Calculated properties

Compound & Symmetry & Functional & Result \\
\hline
LaRh6GeAs3 & P-6m2, no. 187 & r²SCAN & principal EFG component Vzz at the La site -3.98 ×10²¹ V/m²; La-site field-gradient asymmetry parameter 0.00; absolute value of eQV_zz/h at the lanthanum nucleus 19.8 MHz; La NQR frequency ν_NQR (highest line) 4.25 MHz; principal EFG component Vzz at the Ge site -0.58 ×10²¹ V/m²; Ge-site field-gradient asymmetry parameter 0.00 \\
Pr6Pd13Cd4 & Im-3m, no. 229 & r²SCAN & principal EFG component Vzz at the Cd site 14.3 ×10²¹ V/m²; Cd-site field-gradient asymmetry parameter 0.00 \\